Computed values

| Crystal | System | Functional | Remark | C_Q (e²qQ/h) of ¹⁷O [MHz] |
|---|---|---|---|---|
| low-density amorphous structure of InGaZnO4 at 5.53 grams per cubic centimetre | O atom (bonded to 2 Ga and 1 Zn at 1.82 to 2.01 Å), defect-free, quenched sample 6 | r²SCAN with semicore states | such values missed their lab check; a learned potential made the glass | 4.93 |